[r²SCAN] carborundum (SiC) in Pnma: bulk modulus B = 222 GPa [measured: SiC (β, F-43m): bulk modulus = 220 GPa]
[r²SCAN] MgAu14Ga in P4/mmm: density ρ = 17.05 g/cm^3, energy relative to competing phases = 26 meV per atom, cohesive energy per atom = 3.39 eV per atom, density of states at the Fermi level = 0.33 per eV per atom